1. amorphous In-Ga-Zn oxide (In:Ga:Zn = 2:2:1), defect-free, quenched sample 6: r2SCAN ΔSCF (remark: such values missed their lab check; a learned potential made the glass) avg. O 1s − In 3d BE separation shift (sample minus In₂O₃ crystal) 0.12 eV, shift in mean XPS binding energy difference (O 1s − Ga 2p), referenced to crystalline β-phase Ga₂O₃ -0.29 eV, avg. O 1s − Zn 2p BE separation shift (sample minus ZnO crystal) -0.34 eV
2. amorphous indium gallium oxide with an atomic In:Ga ratio of 1:5, O atom (bonded to 2 In and 2 Ga at 1.95 to 2.27 Å), quenched, defect-free, sample ID 1: LAK on r2SCAN geometries (remark: such values missed their lab check; a learned potential made the glass) C_Q (e²qQ/h) of ¹⁷O 3.04 MHz
3. amorphous SiO₂ with 4.1 OH per 100 Å² of surface, tricarbonyl(trimethylenemethane)ruthenium adsorbed on a full inhibitor layer of 1,2,4-triazole (bound by triazole + OH* → C2H2N3* + H2O; 3.4 per nm²), cell footprint 1.45 nm², gas pressure set to 10 Pa: transition-state theory on ωB97M-V//r2SCAN+rVV10 (remark: not checked against measurements; one patch of a glass that a learned potential made; the slab has a lower form; with estimated vibrations) log10(equilibrium coverage) of the molecularly adsorbed species at 250 °C, as a fraction of sites and with reactions neglected -8.3
4. ZrN [Fm-3m, no. 225], self-supporting film (orientation (111), thickness 0.66 nm), 5-layer slab, Zr-terminated on both sides: r2SCAN (remark: magnetic here, unlike the bulk, perhaps spuriously) g(EF), electronic density of states per atom at the Fermi level 0.646 states/(eV atom)
5. clean Cu(111) surface, surface Cu atom (bonded to 9 Cu, and to Cl of the adsorbate; 0.1 Å above the adsorbate-free surface's top heavy atom; one of 4 alike) beside reacted Al2Cl6 (split into Al2Cl5 (on Cu) and Cl (on Cu)), areal coverage of 1.14 per square nanometer: PBEsol ΔSCF on r2SCAN+rVV10 geometries (remark: its lab check passed, but had no case like this; other products may be lower) Cu 2p3/2 core-level binding energy relative to EF (calibrated against one experimental peak) 932.55 eV, Cu 2p3/2 chemical shift referenced to the substrate's own Cu 2p3/2 line -0.26 eV
6. NiAl [Pm-3m, no. 221], interstitial oxygen diffusion: PBEsol + harmonic transition-state theory on rescaled r2SCAN geometries and vibrations (remark: not checked against measurements; rough, as the barrier is comparable to kT; most of the impurity would be trapped at vacancies, so a measured diffusivity would be lower) log₁₀[D(100 °C)/(m² s⁻¹)] -9.0, log₁₀[D(400 °C)/(m² s⁻¹)] -8.5, log₁₀[D(800 °C)/(m² s⁻¹)] -8.3, apparent activation energy of the diffusion coefficient at 400 °C 0.06 eV, common logarithm of the diffusion frequency factor D₀ in m²/s at 400 °C -8.0
7. rutile-phase TiO₂ in which, per 16 formula units, N occupies 2 of the O sites and 1 O site is left empty, lowest-energy configuration found, relaxed to zero stress, space group Cm: r2SCAN+rVV10 (remark: not checked against measurements) average Ti bond length 1.947 angstrom, minimum bond length around Ti 1.743 angstrom, Ti effective coordination number 5.7, maximum Ti displacement from the ideal position 0.36 angstrom, maximum O displacement from the ideal position 0.13 angstrom, maximum N displacement from the ideal position 0.12 angstrom
8. Si(110) slab with H atoms on the remaining surface sites, band of the bend of SiH bonded to three Si (2 modes per cell) at the reacting site after the step NH3(g) → NH2* + H* (at two bonded surface atoms (bare Si and bare Si)), cell area 1.3 nm²: PBEsol (remark: not checked against measurements; the product may have lower forms) surface-normal component of the infrared intensity per cell 1.1 km/mol
9. gas-phase formation of Sn(SiH₃)(CH₃)₃ and CH₄ from Sn(CH₃)₄ and SiH₄ by silylation: PW6B95-D3(BJ)//ωB97X-D3(BJ) (remark: not checked against measurements) 298 K reaction enthalpy -46.2 kJ mol⁻¹
10. Al(CH3CH(CH3)O)(N(CH3)2)2 adsorbed on Al-terminated γ-TiAl(110): r2SCAN+rVV10//rev-vdW-DF2 (remark: the same calculation in rev-vdW-DF2 missed its lab check; the slab's lower magnetic state isn't used) adsorption energy E_ads (negative = bound) -3.36 eV, E_form (ref. Al(s), CH₄(g), H₂O(g), NH₃(g), H₂(g)) 2.07 eV
11. the gas-phase dissociation RhO → Rh + O: PBE0-D3(BJ)//ωB97X-D3(BJ) (remark: not checked against measurements; a ground state's spin is unsure; an atom's spin-orbit lowering may be too small) dissociation energy at 0 K 3.97 eV
12. Li substituted at the Ti position in non-crystalline TiN, average over sites: PBEsol on r2SCAN geometries (remark: not checked against measurements; a learned potential made the glass; sites were chosen for an easy hop of the host's atom) energy gained on bringing a Ti vacancy from far away to a neighbouring site -0.08 eV
13. gas-phase dissociation B(tBu)Cl2 → B(tBu)Cl + Cl: CCSD(T)//ωB97X-D3(BJ) (remark: not checked against measurements) dissociation energy at 0 K 5.19 eV
14. amorphous Al₂O₃ with 7.2 OH per 100 Å² of surface, MoO2Cl2 adsorbed on a full inhibitor layer of phenol (bound by phenol + OH* → C6H5O* + H2O; 3.6 per nm²), less one molecule per cell,, 1.11 nm² supercell: optB88-vdW//r2SCAN+rVV10 (remark: not checked against measurements; one patch of a glass that a learned potential made; the slab has a lower form) molecular adsorption energy, E(surface + molecule) − E(surface) − E(molecule) -1.25 eV
15. N(CH₃)₂* + SiH* formation from SiHN(CH₃)₂* on the (210) plane of HfSi with a terminating Si layer (unit cell edges b < c < a): optB88-vdW//rev-vdW-DF2 (remark: the same calculation in rev-vdW-DF2 missed its lab check) activation energy from the adsorbed reactant 0.95 eV
16. [Cu(H₂O)₄]⁺(aq) + N₂H₄(aq) ⇌ [Cu(N₂H₄)(H₂O)₂]⁺(aq) + 2 H₂O, ligand, in any protonation state: hydrazine: ωB97M-V/SMD//B3LYP-D4 with no outer waters (remark: this method missed its lab check; the method's mean absolute error on like measurements is 8.1 log units) log10 of the complex formation constant at 25 °C 6.7, standard molar Gibbs energy of reaction at 25 °C -38.3 kJ mol⁻¹
17. a-HfO₂ functionalized with OH at 6.7 groups/nm², surface Hf atom (bonded to 6 O, and to O of the adsorbate; 3.1 Å below the adsorbate-free surface's top heavy atom) beside intact adsorbed MoO2Cl2, areal coverage of 0.84 per square nanometer: r2SCAN ΔSCF on r2SCAN+rVV10 geometries (remark: its lab check passed, but had no case like this; one small patch, and a learned potential made the glass; less sure for a transition metal in a compound) Hf 4f7/2 chemical shift referenced to the substrate's own Hf 4f7/2 line 0.58 eV, initial-state contribution to the Hf 4f7/2 core-level shift relative to the substrate peak 0.54 eV, Hf 4f7/2 final-state shift vs. the substrate line 0.04 eV
18. gaseous TaF5 in the saturated vapor over solid Ta4F20, C2/m molecular crystal with 1 formula unit in the primitive unit cell: PBE0-D4//rev-vdW-DF2 (remark: the same calculation in rev-vdW-DF2 missed its lab check on differences between like compounds; melting and decomposition are ignored; a very soft mode may overstate the entropy and pressure) equilibrium mole fraction at the temperature corresponding to a vapor pressure of 1 mmHg 3.1e-05
19. the reaction MoCpN* → Mo(Cp)* + N* on Mo(111): rev-vdW-DF2 (remark: this method puts whole depositions too far uphill) reaction energy at infinite separation of the adsorbed species -0.39 eV
20. dissociative electron capture by gaseous VO(OH)₂ to give V(OH)₂⁻ and atomic oxygen: r2SCAN-D4//ωB97X-D3(BJ) (remark: not checked against measurements; a ground state's spin is unsure) Eth (thermochemical, 0 K) 6.38 eV
21. reaction in water from reactants Si(OH)₃(NHBH₂) and H₃PO₄ to products BH₂(NH₂) and Si(OH)₃(OP(O)(OH)₂), 1 M in pure H2O, no dissociation, no explicit solvent waters: ωB97M-V/SMD//B3LYP-D4 (remark: checked against only a few measurements) reaction Gibbs energy ΔrG at 25 °C -50.0 kJ mol⁻¹, ΔrE (electronic) -56.9 kJ mol⁻¹
22. additional lithium atom in the amorphous Na₂Si₂O₅ matrix, charge state +1, averaged over cells: RPA on r2SCAN's orbitals (remark: not checked against measurements; a learned potential made the glass; from 1 of 2 cells) barrier change versus r2SCAN for 10 Å migration from the most stable site -0.04 eV
23. the aqueous equilibrium [SiO2(OH)2]²⁻ + C2H2O4 ⇌ [Si(C2O4)(OH)4]²⁻, ligand, in any protonation state: oxalate: ωB97M-V/SMD//B3LYP-D4 with no outer waters (remark: not checked against measurements, and ωB97M-V/SMD's mean absolute error on binding constants is 8.1 log units) decimal logarithm of the equilibrium constant K at 25 °C 22.2, standard molar Gibbs energy of reaction at 25 °C -126.7 kJ mol⁻¹
24. clean W(110) surface, C atom (in C5MoO5; bonded to O and Mo; one of 3 alike) of the adsorbed product of the step Mo(CO)6 → Mo(CO)5* + CO*, areal coverage of 0.88 per square nanometer: RPBE ΔSCF on r2SCAN+rVV10 geometries (remark: not checked against measurements; the product may have lower forms) C 1s core-level shift (work function of the adsorbate-free surface added) with respect to C bound to O and Mo in gaseous molybdenum hexacarbonyl -2.68 eV
25. ZrO₂:(Sc,Nb) in the polar Pca2₁ phase, on 12.5% and 12.5% of cation sites respectively, fully relaxed, one Zr₂₄Sc₄Nb₄O₆₄ SQS, uniform shift-across (SA) switching path through Pbcm, O passing through the cation planes: LDA (remark: not checked against measurements) ferroelectric switching barrier 119.5 meV per formula unit, energy difference between the reversed and initial states at fixed dopant positions 0.6 meV per formula unit, half of the polarisation reversal 2P_s along the c-axis 66.0 μC/cm2
26. tetragonal P4mm BaTiO₃(001) ferroelectric capacitor with Pt(001) electrodes under short-circuit boundary conditions, 17 cation planes thick, ending in TiO2, fcc Pt strained to fit the film, abrupt single-domain model: r2SCAN+rVV10 (remark: not checked against measurements; carriers spilled into the film in r2SCAN+rVV10, so barriers and fields reflect a pinned band edge, not the interface) zero-field P⊥ of the film-center structure 26.1 μC/cm2, electric displacement at the centre of the film 25.2 μC/cm2
27. the gas-phase reaction SiMe3(OMe) + HF → SiMe3F + MeOH: CCSD(T)//PBE0-D3(BJ) (remark: not checked against measurements) ΔH_298K for the reaction -43.4 kJ mol⁻¹
28. isolated system of one neutral titanium atom and one neutral manganese atom, for the lowest-energy unrestricted determinant found: scalar-relativistic r2SCAN 2M_S at R = 0.5 Å 3, 2M_S at R = 0.6 Å 1, 2M_S at R = 0.7 Å 1, 2M_S at R = 0.8 Å 1, 2M_S at R = 0.9 Å 1, 2M_S at R = 1 Å 1
29. Y-doped tetragonal (P42/nmc) Hf₀.₅Zr₀.₅O₂ with Y on 12.5% of cation sites and compensating vacancies on 3.12% of O sites, on a (111) polar-phase template at +2% epitaxial strain, in its own energetically favored orientation, one Hf₁₄Zr₁₄Y₄O₆₂ quasirandom configuration: PBEsol (remark: the same calculation in r2SCAN+rVV10 missed its lab check; the tetragonal cell is distorted, and is tetragonal only on average) εr^S (static, mean) 30.6, static κ normal to the film at fixed strain, fourfold axis about 55° off the film normal 25.0, minimum principal static dielectric constant (clamped, constant strain) 23.3, intermediate principal static dielectric constant (strain-clamped) 29.4, largest principal static relative permittivity ε^S 39.3
30. beta-Si₃N₄, Mg_Si, charge -1, spin 1/2, about Cs symmetry, nucleus: N with 3 Si at 1.74 to 1.77 Å, 2.85 Å from the atom with the most spin, mean of 2 alike: PBEsol on HSE06 geometries isotropic ¹⁴N hfcc 3.78 MHz, dipolar hyperfine coupling T of ¹⁴N (A∥ = A_iso + 2T) 5.01 MHz, ¹⁴N quadrupole coupling constant e²qQ/h -1.35 MHz, Voronoi atomic spin population ρ 0.095 electrons
31. gas-phase electron-impact dissociative ionization e + CFBrI₂ → CFI₂⁺ + Br + 2e: ωB97M-V//ωB97X-D3(BJ) Eth (thermochemical, 0 K) 10.08 eV
32. the gas-phase reaction SeH(nPr) → SeH2 + propene: ωB97M(2)//PBE0-D3(BJ) (remark: not checked against measurements) enthalpy of activation, ΔH‡, at T = 298 K for one step 277.8 kJ mol⁻¹